First-principles data

r²SCAN gives an Au_Mg center in MgO (space group Fm3̄m) (M_tot = 2 μ_B at q = +1, M_tot = 1 μ_B at q = 0) (remark: the spin is unsure; this method missed its lab check) a trap level Et − Ev (+1/0) of 1.82 eV and a trap depth Ec − Et (+1/0) of 3.87 eV.

G0W0 from r²SCAN + r²SCAN relaxation energies predicts that interstitial Ti in Ga3AlP4 (space group P-43m) (an ordered alloy) (remark: a lower state may be missing; less sure for a partly filled d or f shell; a charge may not be stable; an unsure finite-size correction; not converged with the cell's size; not checked against measurements) has a trap level Et − Ev (+4/+3) of 0.11 eV.